* α-cristobalite SiO₂(101) with a single-silanol density of 4.9 nm⁻², band of the rock of CH3 bonded to Si (the highest in wavenumber of 3 such; 3 modes per cell) at the reacting site before the step O-SiMe3* + [AlMe2(OiPr)]2 → O-Al2Me3(OiPr)2* + SiMe4 (earlier: SiMe3(NMe2) binds at O-H and loses NMe2 as HNMe2), 1.6 nm² surface cell: rev-vdW-DF2 (remark: such values missed their lab check in r2SCAN+rVV10) harmonic vibrational frequency (intensity-weighted average) 839 cm^-1
* β-Si3N4(0001) with 6.0 NH2 and 6.0 NH per nm², band of the antisymmetric N-H stretch of hydrogen-bonded NH2 bonded to Hf and Si (one mode per cell) at the reacting site after the step N-HfCl3* + N2H4 → N-HfCl2(NHNH2)* + HCl (earlier: HfCl4 binds at N-H and loses Cl as HCl), 1.5 nm² cell: r2SCAN+rVV10 (remark: such values missed their lab check in r2SCAN+rVV10; the product may have lower forms) ν̃_harm 3490 cm^-1, ω_harm (D in place of H) 2561 cm^-1